Calculated properties

| compound | system | functional | remark | result |
|---|---|---|---|---|
| S_Co at the Si-terminated CoSi2(111)/N-terminated WC-type TaN(0001) coincidence interface | solute coverage 1 atom per 0.86 nm², 7:12 coincidence cell, 10.9° rotation, TaN strained -2.2% and -2.2% | RPBE | not checked against measurements; an idealized interface, with no sites tried inside the TaN; a lower structure may exist; the clean interface may be only metastable | solute binding energy at the most stable site relative to a substitutional site in bulk CoSi2, negative if bound -0.90 eV |
| Ag substituting for Co at the coincidence interface of Si-terminated CoSi2(111) with β-Si3N4(0001) | one solute atom per 0.49 nm², matched at 4:1 surface cells, rotated by 0°, Si3N4 strained by -1.2% and -1.2% | r2SCAN | not checked against measurements; an idealized interface, with no sites tried inside the Si3N4; depends on the coverage, as the cell is narrow | solute binding energy at the most stable site relative to a substitutional site in bulk CoSi2, negative if bound -0.95 eV |
| Cl-for-Co substitution at the Σ11 (113)[1-10] symmetric tilt grain boundary in cubic fluorite-type CoSi2 | solute swapped for a Co atom 3.6 Å from the plane of the boundary, one per 0.94 nm² of boundary area | r2SCAN | not checked against measurements | ΔE_seg from a substitutional site in bulk CoSi2 (negative = attractive) 0.63 eV |